## rhombohedral MoRu [#166], in the unit cell of MoAg
WC results
mean density of states in a window of roughly ±0.2 eV centred on E_F: 1.252 states/eV per atom
average Fermi velocity: 4.437 10⁵ m/s

## orthorhombic Zr2Ti2Hg [#65]
SOGGA results
mean density of states in a window of roughly ±0.2 eV centred on E_F: 1.135 states/eV per atom

## cubic HoMn2 [#227]
DFT-PBEsol results
mean density of states in a window of roughly ±0.2 eV centred on E_F: 5.003 states/eV per atom
electron spin polarization in an energy window around E_F: -81.46 %

## orthorhombic LaPtGa2 [#65], biaxially strained by -1.5% in the (010) plane
rMS-RPBEl results
mean density of states in a window of roughly ±0.2 eV centred on E_F: 0.526 states/eV per atom
energy difference ΔE with respect to the unstrained lattice: 5.542 meV atom⁻¹
mean biaxial stress (tension positive): -2.870 GPa

## tetragonal Mn8Ge [#139]
BEEF-vdW results
mean density of states in a window of roughly ±0.2 eV centred on E_F: 1.323 states/eV per atom

## monoclinic AgZrBi2Te4 [#10], under an applied pressure of 2 GPa
DFT-r2SCAN results
remark: doubtful
mean density of states in a window of roughly ±0.2 eV centred on E_F: 0.488 states/eV per atom

## orthorhombic IrCu2Al4 [#65], under an applied pressure of 4.5 GPa
DFT-HSE06 results
mean density of states in a window of roughly ±0.2 eV centred on E_F: 0.191 states/eV per atom

## UPt2Sn [P63/mmc]
DFT-PBEsol results
mean density of states in a window of roughly ±0.2 eV centred on E_F: 1.584 states/eV per atom
electron spin polarization in an energy window around E_F: 43.67 %
largest on-site spin moment: 1.167 μB

## tetragonal BaCuSn3 [#107], in the unit cell of BaPdSn3
MS1 results
mean density of states in a window of roughly ±0.2 eV centred on E_F: 0.261 states/eV per atom

## rhombohedral WTi2Mo2C5 [#160], -3.6% biaxial (0001) strain at constant perpendicular cell length
DFT-r2SCAN results
mean density of states in a window of roughly ±0.2 eV centred on E_F: 0.406 states/eV per atom
energy difference ΔE with respect to the unstrained lattice: 66.92 meV atom⁻¹
mean biaxial stress (tension positive): -31.23 GPa

## cubic CuRuFeAl [#216]
DFT-PBEsol results
mean density of states in a window of roughly ±0.2 eV centred on E_F: 0.826 states/eV per atom
average Fermi velocity: 2.776 10⁵ m/s
electron spin polarization in an energy window around E_F: -41.08 %
Hill-averaged shear modulus G_H: 43.66 GPa
modulus of elasticity (Hill average): 121.6 GPa
C11: 191.6 GPa

## cubic Fe7Co [#225]
DFT-PBEsol results
remark: doubtful
mean density of states in a window of roughly ±0.2 eV centred on E_F: 1.482 states/eV per atom
electron spin polarization in an energy window around E_F: -5.79 %
largest on-site spin moment: 1.584 μB